{"compound": "Mn₂Ni₆H", "space_group": "P-3m1", "method": "r²SCAN", "density [g/cm³]": 8.36, "energy above competing phases [meV/atom]": 29, "cohesive energy [eV/atom]": 4.23, "states at Fermi level [per eV per atom]": 0.61}
{"compound": "AgVF₆", "space_group": "R-3", "method": "r²SCAN", "formation energy [eV/atom]": -2.56}
{"compound": "Pa₂VRe₃", "space_group": "P6₃/mmc", "method": "r²SCAN", "volume [Å³/atom]": 18.2}
{"compound": "NbCrGe", "space_group": "P-62m", "system": "spin-unpolarized", "method": "r²SCAN", "bulk modulus [GPa]": 211}
{"compound": "Ho2(BF4)3F3", "space_group": "R3c", "method": "HSE06", "remark": "4f levels left out", "calculated least direct gap [eV]": 9.41}
{"compound": "Tl₂Sn₂S₅", "space_group": "C2/c", "method": "r2SCAN with spin-orbit coupling", "spin splitting at the valence edge in r2SCAN [meV]": 0.000, "Rashba coefficient of the valence edge in r2SCAN [eV Å]": 0.00, "spin splitting at the conduction edge in r2SCAN [meV]": 0.000, "Rashba coefficient of the conduction edge in r2SCAN [eV Å]": 0.00, "valley splitting of the valence edge in r2SCAN [meV]": 0.000}
{"compound": "ordered CaGe₀.₅Si₀.₅N₂", "space_group": "Cm", "method": "r2SCANh", "calculated band gap [eV]": 3.51}
{"compound": "matlockite-type SrIF", "method": "PBE0", "calculated least direct gap [eV]": 6.16, "density [g/cm³]": 4.45, "energy above competing phases [meV/atom]": -28}